Formula & Symmetry & Method & Result \\
\hline
Cu$_2$HgSnSe$_2$S$_2$ & C2, No. 5 & DFT-HSE06 & computed min. direct gap 0.53 eV; computed band-gap energy (incl. SOC) 0.51 eV \\
SrInP & Pnma, No. 62 & DFT-HSE06 & computed min. direct gap 0.77 eV; computed band-gap energy (incl. SOC) 0.24 eV \\
barium thiocyanate & C2/c, No. 15 & HSEsol & computed min. direct gap 5.06 eV; computed band-gap energy (incl. SOC) 5.04 eV; mass per unit volume 2.84 g/cc; decomposition energy ΔE$_d$ (compound minus competing phases) 205 meV per atom \\
As2Te2S & R-3m & DFT-HSE06 & computed min. direct gap 1.07 eV \\